In5P3AsSb (R3m)
functional: DFT-HSE06
calculated VBM–CBM gap: 0.00 eV

Mn2OsSn (F-43m)
functional: DFT-HSE06
calculated VBM–CBM gap: 0.00 eV

NaAlP2SeS5 (P1)
functional: rVV10
calculated VBM–CBM gap: 2.11 eV

In4Se3S (R3m), at 1.5 GPa
functional: HLE17
calculated VBM–CBM gap: 0.95 eV